Computed values

Task: estimate the r2SCAN+rVV10 result for Li6Nb2O7 (space group P-1, triclinic).
Answer: magnetization M 0.0 μB per atom

Q: What does r²SCAN give for Ta2VMn3 (space group P-3m1, trigonal)?
A: The mean atomic volume is 13 A^3/atom.

Q: What does HSEsol give for Th3Sb4 (space group I-43d, cubic) (remark: without spin-orbit coupling)?
A: The computed energy gap is 0.2 eV.

Q: What does r²SCAN give for ScNb2N3 (space group R-3m, rhombohedral)?
A: The density ρ is 7.03 g/cm^3, the formation energy with respect to competing phases is 14 meV/atom, the cohesion energy is 6.89 eV atom⁻¹ and the DOS(E_F) is 0.02 per eV per atom.

Q: What does r²SCAN give for Zr3Zn (space group P4/mmm, tetragonal) (spin-orbit: if heavy)?
A: The α²F-weighted log-average phonon energy from r2SCAN, including any correction for SOC is 12.2 meV, the clean-limit London penetration depth (r2SCAN, with any spin-orbit correction) is 60 nm, the intrinsic coherence length ξ_0 (r²SCAN, SOC-corrected where applicable) is 71 nm, the superconducting gap variation across the Fermi surface (r2SCAN, SOC-corrected where applicable) is 34 % and the electron–phonon coupling constant times mean square phonon energy (r2SCAN, including any spin–orbit correction) is 165 meV².

Q: What does perturbation theory (r2SCAN) give for TlBiTe2 (thallium bismuth telluride) (space group R3m, rhombohedral) (temperature: 300, bands: hse06, carriers: holes, doping: 19)?
A: The electronic relative permittivity ε_el provided to AMSET is 18.3.

Task: estimate the r²SCAN result for a (311)-oriented Nb12RhGe3 surface (space group Fm-3, cubic).
Answer: specific surface energy 2.2 J/m^2

Task: estimate the r²SCAN result for the (100) surface of PtHg4 (space group Im-3m).
Answer: vacuum work function 4.1 eV

Task: estimate the r²SCAN result for TmAcSc2O6 (space group Pmc2_1, orthorhombic).
Answer: ion-clamped dielectric constant (r²SCAN) 4.43

Q: What does a switching path (energies and Berry phases in r2SCAN) give for RbGeSbO5 (space group Pna2_1, orthorhombic)?
A: The ideal switching field is 6.6 MV/cm.

Task: estimate the HSE result for Cs4HgGa2GeTe8 (space group Cc).
Answer: computed energy gap 0.9 eV

Q: What does r2SCAN+rVV10 give for SbNOF6 (space group R3, rhombohedral)?
A: The density ρ is 3.74 g/cm^3, the formation energy with respect to competing phases is -46 meV/atom and the cohesion energy is 3.66 eV atom⁻¹.

Task: estimate the r²SCAN result for the (311) surface of ScCo4In (space group F-43m).
Answer: specific surface energy 1.9 J/m^2

Task: estimate the r²SCAN result for BaSnGe (space group Pnma, orthorhombic).
Answer: mean atomic volume 34 A^3/atom

Task: estimate the r²SCAN result for a (010)-oriented BaYAlTiO6 surface (space group Pc, monoclinic).
Answer: ionization potential (IP) 5.7 eV

Task: estimate the r2SCAN+U result for a (11-20)-oriented 2H-copper indium oxide surface.
Answer: specific surface energy 1.1 J/m^2

Q: What does r²SCAN give for CuAu-ordered InGaP2 (space group P-4m2) (temperature: 300)?
A: The max. principal κ_L (300 K, BTE, r2SCAN) is 62.71 W/mK, the lattice contribution to the thermal conductivity at 300 K (directional average, single isotope per element, r2SCAN + BTE) is 61.36 W/mK, the relative weight of four-phonon processes in the scattering of heat-conducting phonons at 300 K (r2SCAN Boltzmann transport) is 24.8 %, the MFP below which phonons contribute 50% of κ_lat at 300 K (r²SCAN, BTE) is 484.8 nm, the phononic thermal conductivity κ_ph parallel to the crystallographic a axis at 300 K from the BTE at the r2SCAN level is 62.71 W/mK and the lattice thermal conductivity along the b axis at 300 K (BTE, r2SCAN) is 62.71 W/mK.

Q: What does r²SCAN give for Sn11GeSe24 (space group P-3m1, trigonal)?
A: The E_f is -0.4 eV atom⁻¹.

Q: What does r²SCAN give for Y4C2F (space group Imma, orthorhombic)?
A: The modulus of rigidity (G) is 52 GPa and the Young's modulus is 128 GPa.

Q: What does r2SCAN+rVV10 give for a (001)-oriented SbAsTe3 surface (space group Pnma, orthorhombic)?
A: The specific surface energy is 0.2 J/m^2.

Task: estimate the r²SCAN result for K4Dy3BiS8 (space group R-3m, rhombohedral).
Answer: density ρ 4.40 g/cm^3 and formation energy with respect to competing phases 2 meV/atom

Task: estimate the r²SCAN result for a (001)-oriented YB2C2 surface (space group Pbam, orthorhombic).
Answer: specific surface energy 1.8 J/m^2

Q: What does r²SCAN give for Ge4Mo3N9 (space group P-6m2, hexagonal)?
A: The polarised reflectance contrast ΔR at 555 nm is 2 points.

Task: estimate the r²SCAN result for Sc2InP (space group P6_3/mmc, hexagonal).
Answer: density ρ 4.43 g/cm^3, formation energy with respect to competing phases 62 meV/atom, cohesion energy 4.52 eV atom⁻¹ and DOS(E_F) 0.63 per eV per atom

Q: What does strained cells' stresses (r2SCAN+rVV10) give for ordered In0.5Ga0.5Te (space group R3m, rhombohedral) (temperature: 600, bands: hse06, carriers: electrons, doping: 19)?
A: The longitudinal elastic constant supplied to AMSET is 44 GPa.

Q: What does r²SCAN give for a (100)-oriented olivine-type lithium lutetium silicate surface?
A: The specific surface energy is 1.3 J/m^2.

Q: What does r²SCAN give for Ca5(BO3)3F (space group Cm, monoclinic) (remark: without LO-TO splitting)?
A: The highest-frequency Γ mode without LO–TO splitting is 1341 cm-1.

Task: estimate the r²SCAN result for a (110) slab of MgGeN2 (magnesium germanium nitride) (space group I-42d, tetragonal).
Answer: specific surface energy 1.9 J/m^2

Q: What does r2SCAN+rVV10 give for InSb2O6 (space group P4_2/mnm, tetragonal)?
A: The mean atomic volume is 13 A^3/atom.

Task: estimate the HSE result for ThTi3O8 (space group P2/c).
Answer: optical permittivity ε_opt 5.23, lowest optical phonon frequency at Γ 94 cm-1 and max. Gamma-point phonon frequency (incl. LO/TO splitting) 855 cm-1

Task: estimate the optB86b-vdW result for Ni2In-type cesium platinide.
Answer: mean atomic volume 44 A^3/atom

Task: estimate the r²SCAN result for a (021)-oriented LaGaGeO5 surface (space group Pbam, orthorhombic).
Answer: specific surface energy 1.0 J/m^2